Computed values

* atomic chlorine on the bare Ru(0001) surface, coverage of 0.99 nm⁻²: vdW-DF2 shortest bond from adsorbate Cl to surface Ru 2.59 Å